{"formula": "(100)-oriented AlB2PAs2 surface", "sg": "No. 44", "case": "3.5 Å thick", "xc": "PBEsol", "ionization potential [eV]": 5.55}
{"formula": "Ag3Pt", "sg": "No. 221", "case": "Fe_Ag defect, x_Fe = 16.7%", "xc": "WC", "electronic density of states near the Fermi level (within about 0.4 eV) [states/eV per atom]": 0.572, "spin polarization near EF [%]": -53.90, "total spin moment ms of the cell [Bohr magnetons]": 3.713, "largest atomic spin magnetic moment [Bohr magnetons]": 3.234}